{"formula": "orthorhombic YCuS2", "sg": "P2_12_12_1", "xc": "r²SCAN", "density-of-states mass of the electrons [mₑ]": 0.64, "electron mass in the lightest direction [mₑ]": 0.40, "electron mass in the heaviest direction [mₑ]": 0.90, "electrons' distance to the next band at their edge [eV]": 0.34, "density-of-states mass of the holes [mₑ]": 1.60, "hole mass in the lightest direction [mₑ]": 0.95}
{"formula": "monoclinic HgZnI4", "sg": "P2_1/m", "xc": "r²SCAN", "density-of-states mass of the electrons [mₑ]": 0.27, "electron mass in the lightest direction [mₑ]": 0.24, "electron mass in the heaviest direction [mₑ]": 0.35, "electrons' distance to the next band at their edge [eV]": 0.66, "density-of-states mass of the holes [mₑ]": 2.10, "hole mass in the lightest direction [mₑ]": 0.64}
{"formula": "hexagonal Mn2SeS", "sg": "P6_3/mmc", "xc": "r²SCAN", "density-of-states mass of the electrons [mₑ]": 1.74, "electron mass in the lightest direction [mₑ]": 0.79, "electron mass in the heaviest direction [mₑ]": 0.90, "electrons' distance to the next band at their edge [eV]": 0.32, "density-of-states mass of the holes [mₑ]": 0.86, "hole mass in the lightest direction [mₑ]": 0.51}
{"formula": "hexagonal manganese monoselenide", "sg": "P6_3/mmc", "xc": "r2SCAN+rVV10", "density-of-states mass of the electrons [mₑ]": 1.69, "electron mass in the lightest direction [mₑ]": 0.75, "electron mass in the heaviest direction [mₑ]": 0.92, "electrons' distance to the next band at their edge [eV]": 0.27, "density-of-states mass of the holes [mₑ]": 0.81, "hole mass in the lightest direction [mₑ]": 0.47}